DFT results

ScZrGe2 (scandium zirconium germanide) in P2/c
functional: r²SCAN+rVV10
mean energy of a set of vacancies: 2.06 eV

Zr2Sb in I4/mmm
functional: r²SCAN
mean energy of a set of vacancies: 1.64 eV